First-principles data

RPBE on r2SCAN+rVV10 geometries run on ferroelectric o-phase (Pca21) Hf0.5Zr0.5O2 (001) layer between two grounded Ru (0001) contacts, 8 cation planes thick, ordered alloy, hcp Ru strained to fit the film, abrupt single-domain model, polarization counted from cubic fluorite (remark: the same calculation in r2SCAN+rVV10 missed its lab check; the electrode is strained by up to 5.9%; includes any change in the interface's bonding) finished: Φn(P away from electrode) − Φn(P toward electrode) = -0.46 eV
HISS + transition-state theory with a kT/h prefactor run on Si dangling bond backed by O_2Ge in the interface region of SiO2 on the Ge(001) substrate, 1.1 Å into the amorphous SiO2 from interface 2, total charge 0, reaction: Si• + H2 → Si-H + H (remark: one path at one site in one model; the dangling bond's spin starts on another atom; the bonds that change differ from those named; the released atom ends up bonded, not free; the same calculation in HSE06 missed its lab check) finished: log10 of the forward rate constant (s⁻¹) from the ZPE-corrected barrier at 125 °C = -5.1, log10 of the forward rate constant (s⁻¹) from the ZPE-corrected barrier at 400 °C = 2.5, log10 of the ZPE-corrected reverse rate constant in s⁻¹ at 125 °C = -2.6, log10 of the ZPE-corrected reverse rate constant in s⁻¹ at 400 °C = 4.0